orthorhombic Ni2LiO4 (space group Imma) was studied in r2SCAN+U, where its density equals 4.84 g/cc.